Computed values

DFT-HSE06 gives nitrogen vacancy (V_N) close to the interface between amorphous Al$_2$O$_3$ and amorphous Si$_3$N$_4$ (3-coordinated site (all Si) in amorphous Si$_3$N$_4$, 5.2 Å away from interface 2) (remark: one site in one model; a metastable level; not converged with the cell's size; this method missed its lab check) an ε(-2/-3) − E$_{VBM}$, a-Si$_3$N$_4$ of 2.16 eV, a depth of the (-2/-3) defect level below the conduction band edge of amorphous Si$_3$N$_4$ of 2.28 eV, an ε(-2/-3) − E$_{VBM}$, a-Al$_2$O$_3$ of 4.28 eV and a depth of the (-2/-3) defect level below the conduction band edge of amorphous Al$_2$O$_3$ of 1.15 eV.
DFT-r2SCAN gives interstitial O near the interface of SiO2 on Si3N4 (3.0 Å into the amorphous SiO2 from interface 1, bonded to 2 Si at charge 0, bonded to 2 Si at charge -2) (remark: one site in one model; a metastable level in HSE06; the defect moves or rebonds away from this site; its depth differs with its charge; the same calculation in HSE06 missed its lab check) an ε(0/-1) − E$_{VBM}$, a-Si$_3$N$_4$ of 0.91 eV.